At the HISS level, Sc6C (P-31m) shows an electronic density of states near the Fermi level (within about 0.2 eV) of 0.981 states/eV per atom, an arithmetic mean of the Voigt and Reuss shear moduli of 21.49 GPa, an E_VRH of 57.48 GPa, an elastic stiffness c11 of 118.7 GPa, an elastic stiffness c12 of 48.90 GPa and an elastic stiffness c13 of 10.76 GPa.
According to rVV10, PbFe4As10O22 (P-1) (+1% biaxial strain in the (001) plane, other dimensions held) (remark: not the ground state) has a maximum spin magnetic moment on a single atom of 3.924 μB, an E_strained − E_unstrained of 0.712 meV/atom and an average in-plane normal stress (+ tensile, − compressive) of 0.737 GPa.
According to rVV10, monoclinic C₈H₂₀AsLiO₄ (C2/c) (remark: doubtful: two programs disagree under rVV10) has a cell volume per atom of 8.9 A^3/atom.
According to r²SCAN, D03 Mn₃Ga (remark: not the ground state) has a structural energy difference relative to the P63/mmc form of 66.50 meV/atom and a νH of 0.301.